Calculated properties

near-interface oxygen vacancy in a-ZrO2/a-SiO2, interface 1, depth 2.7 Å into a-ZrO2, 3 zirconium neighbors by HISS (remark: one site in one model; the glass itself may hold the carrier; includes a wider rearrangement of the stack; not converged with the cell's size; a lower structure may be missing; the same calculation in HSE06 missed its lab check) -> ε(+2/+1) − E_VBM, a-ZrO2 5.08 eV
an O vacancy near the interface of amorphous ZrO2 on amorphous Al2O3, 5.4 Å into the amorphous ZrO2 from interface 1, at a site bonded to 3 Zr by r²SCAN (remark: one site in one model; the glass itself may hold the carrier; a lower structure may be missing; the same calculation in HSE06 missed its lab check) -> ε(+2/0) − E_VBM, a-ZrO2 3.33 eV